First-principles data

O$_{3}$ on an initially clean (110) surface of In$_{0.5}$Ga$_{0.5}$As (molecularly adsorbed at 0.69 per nm²) was studied in r²SCAN+rVV10 (remark: this method missed its lab check; the alloy is an ordered stand-in; at best metastable, as a reacted form is lower in r2SCAN+rVV10), where its ΔE$_{ads}$ (negative means binding) equals -2.41 eV.
Within HSE06-D3//r²SCAN+rVV10, benzene adsorbed on amorphous HfO2 with 6.7 OH per nm² (molecularly adsorbed at 0.84 per nm²) (remark: not checked against measurements; one small patch, and a learned potential made the glass) is found to have a ΔE$_{ads}$ (negative means binding) of -0.89 eV.
WF$_{6}$ on the fluorinated (111) surface of bixbyite In$_{2}$O$_{3}$ carrying 3.4 bridging F atoms per nm² (molecularly adsorbed at 0.56 per nm²) was studied in ωB97M-V//r²SCAN+rVV10 (remark: not checked against measurements; at best metastable, as a reacted form is lower in r2SCAN+rVV10; a bond of the surface opens), where its ΔE$_{ads}$ (negative means binding) equals -1.62 eV.
SiCl$_{2}$ on amorphous SiO$_{2}$ with 4.1 OH/nm² (molecularly adsorbed at 0.69 per nm²) was studied in rev-vdW-DF2//r²SCAN+rVV10 (remark: the same calculation in r2SCAN+rVV10 missed its lab check; one small patch, and a learned potential made the glass; the surface is metastable, as it has a lower form; at best metastable, as a reacted form is lower in r2SCAN+rVV10), where its ΔE$_{ads}$ (negative means binding) equals -0.89 eV.
Within HSE06-D3//r²SCAN+rVV10, GaF3 adsorbed on hydroxylated α-Al2O3(0001), with 15.3 bridging OH per nm² (coverage 0.73 per nm², intact) (remark: not checked against measurements) is found to have a ΔE$_{ads}$ (negative means binding) of -2.62 eV.
Within RPBE//rev-vdW-DF2, H$_{2}$ adsorbed on the (111) face of rhodium already covered with 2.5 cyclopentadienyl ligands per square nanometer (1.57 nm² surface supercell) (remark: the same calculation in rev-vdW-DF2 missed its lab check on clean surfaces; an adsorbed state may be short-lived) is found to have a binding energy to the surface (negative if bound) of 0.12 eV.
atomic Cl adsorbed on Si-terminated tetragonal MoSi2(112) was studied in r²SCAN+rVV10//rev-vdW-DF2 (remark: the same calculation in rev-vdW-DF2 missed its lab check), where its binding energy to the surface (negative if bound) equals -3.88 eV and its formation energy (reference species: HCl(g), H$_{2}$(g)) equals -1.61 eV.
Within r²SCAN+rVV10, SiMe3(OMe) adsorbed on β-Si3N4(0001) with 6.0 NH2 and 6.0 NH per nm² (molecularly adsorbed at 0.67 per nm²) (remark: not checked against measurements) is found to have a ΔE$_{ads}$ (negative means binding) of -0.49 eV.